DFT results

* Rh(CH2CHCH2)(CO)(ads) → Rh(CO)(ads) + CH2CHCH2(ads) on Rh(111): rev-vdW-DF2 (remark: DFT didn't follow the whole path) TS Rh···C distance (bond cleavage) 2.10 Å, imaginary frequency of the transition state (magnitude, rigid slab) 41 cm^-1, Bader charge on the adsorbate in the transition state (net) -0.25 e, ZPE correction to Ea,fwd -0.10 eV